Simulation summary

1. Sc4MgAu5 [P4/mmm]: r2SCAN CIE 1976 lightness 74, CIELAB a* (+ red, − green) 8, b* value 15, chroma in the CIE L*a*b* colour space 17
2. Mg2InN [P63/mmc]: r2SCAN CIE 1976 lightness 85, CIELAB a* (+ red, − green) 0.00, b* value 8, chroma in the CIE L*a*b* colour space 8
3. Nb2Co3Ni3 [Pmmm]: r2SCAN CIE 1976 lightness 85, CIELAB a* (+ red, − green) 1, b* value 0.00, chroma in the CIE L*a*b* colour space 1
4. Ba2Ga2As2P [C2/m]: r2SCAN+rVV10 CIE 1976 lightness 67, CIELAB a* (+ red, − green) 5, b* value -2, chroma in the CIE L*a*b* colour space 5
5. HoPtGe2 [Immm]: r2SCAN CIE 1976 lightness 75, CIELAB a* (+ red, − green) 0.00, b* value 1, chroma in the CIE L*a*b* colour space 1
6. Hf5C4O [C2/m]: r2SCAN CIE 1976 lightness 62, CIELAB a* (+ red, − green) 3, b* value -2, chroma in the CIE L*a*b* colour space 3
7. ScVMn4 [R3m]: r2SCAN CIE 1976 lightness 80, CIELAB a* (+ red, − green) -1, b* value 5, chroma in the CIE L*a*b* colour space 5
8. Ba2Pd2Au [C2/m]: r2SCAN CIE 1976 lightness 69, CIELAB a* (+ red, − green) 1, b* value -2, chroma in the CIE L*a*b* colour space 2
9. AgAu6 [P4/mmm]: r2SCAN CIE 1976 lightness 84, CIELAB a* (+ red, − green) 5, b* value 14, chroma in the CIE L*a*b* colour space 15
10. ZrPS [P4/nmm]: r2SCAN CIE 1976 lightness 69, CIELAB a* (+ red, − green) 2, b* value 2, chroma in the CIE L*a*b* colour space 3
11. Li2MgTl [Fm-3m]: r2SCAN CIE 1976 lightness 87, CIELAB a* (+ red, − green) -9, b* value -5, chroma in the CIE L*a*b* colour space 10
12. Hf3Si2 [P4/mbm]: r2SCAN CIE 1976 lightness 75, CIELAB a* (+ red, − green) 0.00, b* value 4, chroma in the CIE L*a*b* colour space 4